Simulation summary

formula	symmetry	method	result
Y$_{2}$ScNi$_{9}$ intermetallic	No. 166	r²SCAN + SOC	magnetocrystalline anisotropy K -0.19 MJ/m³; magneto-crystalline anisotropy energy E$_{MCA}$ -0.024 meV per magnetic atom; net spin magnetization 0.15 T
V2MnFe	P4/mmm	r²SCAN + SOC	magnetocrystalline anisotropy K 0.043 MJ/m³; magneto-crystalline anisotropy energy E$_{MCA}$ 0.0036 meV per magnetic atom; magnetic anisotropy field H$_{K}$ 0.47 T; magnetic hardness parameter κ 1.02; theoretical limit of the magnetic energy product (BH)_max 10 kJ/m³; net spin magnetization 0.23 T
Sc$_{3}$MnFe$_{8}$ intermetallic	No. 160	r²SCAN + SOC	magnetocrystalline anisotropy K -0.076 MJ/m³; magneto-crystalline anisotropy energy E$_{MCA}$ -0.0090 meV per magnetic atom; net spin magnetization 1.33 T
zirconium vanadium fluoride (ZrV$_{2}$F$_{8}$)	No. 12	r²SCAN + SOC	magnetocrystalline anisotropy K 0.017 MJ/m³; magneto-crystalline anisotropy energy E$_{MCA}$ 0.0076 meV per magnetic atom